First-principles data

Formula	Space group	System	experiment	Method	Remark	Result
Nb₂VMn₃	No. 123	+1% equibiaxial strain in (110)	-	PBEsol	-	lowest optical phonon at the zone centre (negative if imaginary) 96.93 cm⁻¹
V₅Ir	No. 65	-	-	PBEsol	-	lowest optical phonon at the zone centre (negative if imaginary) 145.6 cm⁻¹
Ni₂In	No. 227	-	-	LDA	-	lowest optical phonon at the zone centre (negative if imaginary) 73.71 cm⁻¹
CdZn₂SeTe₂	No. 3	-	-	HSE06	-	lowest optical phonon at the zone centre (negative if imaginary) 31.20 cm⁻¹
AgAl4	R-3m	+2% uniaxial strain along [11-20]	-	PBEsol	-	lowest optical phonon at the zone centre (negative if imaginary) 75.25 cm⁻¹
CaCo3SnGe	P-6m2	on the lattice of CaRh3SnGe	-	PBEsol	-	lowest optical phonon at the zone centre (negative if imaginary) -28.00 cm⁻¹
ZnMoN₂	No. 186	+1% equibiaxial strain in (101̄0)	-	PBEsol	-	lowest optical phonon at the zone centre (negative if imaginary) 61.49 cm⁻¹
In₅As₄Sb	No. 160	uniaxial [112̄0] strain of +1.5%, laterally clamped	-	PET-MAD-S 1.6 (machine-learned potential)	-	lowest optical phonon at the zone centre (negative if imaginary) 29.19 cm⁻¹
CdB₂O₄	No. 66	-	-	B3LYP	-	lowest optical phonon at the zone centre (negative if imaginary) 21.19 cm⁻¹
Cs₂K₂Mg₄SbAs₃	No. 107	+0.75% equibiaxial strain in (001)	-	PBEsol	-	lowest optical phonon at the zone centre (negative if imaginary) 50.83 cm⁻¹
LaNbO₄	No. 88	+3% [001] uniaxial strain	unstrained LaNbO4 (C2/c): refractive index = 2.087 (at 589 nm, least principal value)	PBEsol	-	lowest optical phonon at the zone centre (negative if imaginary) 72.78 cm⁻¹; mean electronic relative permittivity 4.701; long-wavelength refractive index (mean over directions) 2.168; birefringence (extraordinary less ordinary index) -0.043
W2MoRu	Fm-3m	-	-	r2SCAN	doubtful	lowest optical phonon at the zone centre (negative if imaginary) -44.23 cm⁻¹
MgZnO₂	No. 156	-	-	PBEsol	-	lowest optical phonon at the zone centre (negative if imaginary) 130.8 cm⁻¹; mean lattice thermal conductivity at 300 K 41.42 W/(m K); lattice thermal conductivity across the c axis at 300 K 46.11 W/(m K); lattice thermal conductivity along the c axis at 300 K 32.02 W/(m K); mean lattice thermal conductivity at 300 K with a single isotope of each element 45.10 W/(m K)
LaSb₂O₄I	No. 123	-	-	HSE06	-	lowest optical phonon at the zone centre (negative if imaginary) -39.82 cm⁻¹
SnC	No. 44	-	-	PBEsol	-	lowest optical phonon at the zone centre (negative if imaginary) 98.39 cm⁻¹
SnPb₃STeSe₂	No. 25	-1% [100] uniaxial strain	-	r2SCAN	-	lowest optical phonon at the zone centre (negative if imaginary) -31.01 cm⁻¹
Cd₆S₃SeTe₂	No. 156	-	-	r2SCAN	-	lowest optical phonon at the zone centre (negative if imaginary) 20.36 cm⁻¹; mean lattice thermal conductivity at 300 K 3.241 W/(m K); lattice thermal conductivity across the c axis at 300 K 3.600 W/(m K); mean lattice thermal conductivity at 300 K with a single isotope of each element 3.291 W/(m K)
Co₄GeSi	No. 123	fixed Pt₄GeSi cell	-	MACE-MPA-0 (machine-learned potential)	-	lowest optical phonon at the zone centre (negative if imaginary) 67.56 cm⁻¹
Al3GaS4Se2	Cm	-	-	HSE06	-	lowest optical phonon at the zone centre (negative if imaginary) 59.35 cm⁻¹
KNa2BiBr6	R3	-0.8% biaxial strain in the (0001) plane	-	PBEsol	-	lowest optical phonon at the zone centre (negative if imaginary) 38.97 cm⁻¹
ScNbGe	No. 129	-	-	PBEsol	-	lowest optical phonon at the zone centre (negative if imaginary) 123.3 cm⁻¹
La₂S₂Se	No. 71	-	-	PET-OMAD-S (machine-learned potential)	-	lowest optical phonon at the zone centre (negative if imaginary) 48.63 cm⁻¹
MgY₂Rh₂	No. 71	pressurized to 3 GPa	-	MACE-MPA-0 (machine-learned potential)	-	lowest optical phonon at the zone centre (negative if imaginary) 98.32 cm⁻¹
HfZr2	P6/mmm	-	-	SevenNet-0 (machine-learned potential)	-	lowest optical phonon at the zone centre (negative if imaginary) -38.68 cm⁻¹
β-cristobalite SiO2	I-42d	-	-	r2SCAN	-	lowest optical phonon at the zone centre (negative if imaginary) 141.6 cm⁻¹
TiAu₅	No. 65	pressurized to 5 GPa	-	PBEsol	-	lowest optical phonon at the zone centre (negative if imaginary) 65.02 cm⁻¹
Zr2CoNi	P21/m	-	-	PBEsol	-	lowest optical phonon at the zone centre (negative if imaginary) 91.93 cm⁻¹
CH5NO2	Pc	at 4 GPa	-	rVV10	-	lowest optical phonon at the zone centre (negative if imaginary) 55.78 cm⁻¹
WRh2Al	P4/mmm	-	-	PBEsol	-	lowest optical phonon at the zone centre (negative if imaginary) 143.9 cm⁻¹
Ca₂Na₂SeTeF₂	No. 99	-	-	HISS	-	lowest optical phonon at the zone centre (negative if imaginary) 53.46 cm⁻¹
LuCuS₂	No. 156	-	-	r2SCAN	-	lowest optical phonon at the zone centre (negative if imaginary) 81.05 cm⁻¹
Pd₂AuZn₃	No. 123	pressurized to 5 GPa	-	r2SCAN	-	lowest optical phonon at the zone centre (negative if imaginary) 66.34 cm⁻¹